Calculated properties

Crystal, Symmetry, Case, Theory, Remark, Incompressibility [GPa]
Ca2LiPt4Ge3, P-4m2, -, MACE-MPA-0 (machine-learned potential), -, 89
HfAl₂MnO₆, "R3, #146", -, PBEsol, not the ground state, 186
AuLuO₂, "R-3m, #166", -, r2SCAN, -, 133
Pd4Tl3, R-3, -, r2SCAN, -, 97
SrAu4Sn, F-43m, -, PET-OMat-S (machine-learned potential), -, 77
HfPd7, Fm-3m, at 3 GPa, SevenNet-l3i5 (machine-learned potential), -, 203
SmAgSe₂, "R-3m, #166", -, PET-OMat-S (machine-learned potential), -, 55
HgCd₆Se₇, "R3m, #160", -, Stillinger-Weber (force field), -, 53